Within r2SCAN molecular dynamics, a recoiling S atom in WS2 (2H form, one trajectory with 24.8 eV transferred to an atom bound to 3 tungsten atoms, supercell of 150 atoms at 0 K on the r2SCAN+rVV10 lattice, initial momentum approx. 3° off [10-10] and 65° off the direction toward a bonded neighbour, its line passing 1.4 Å from the W site 3.7 Å further on) is found to have a final N_vac(S) of 1, a final N_vac(W) of 0.00, a residual misplaced atom count (interstitial, shifted or anti-site) of 1, a number of atoms relocated to another lattice site of their own species of 0.00 and a final PKA distance d_final from its starting site of 5.5 Å.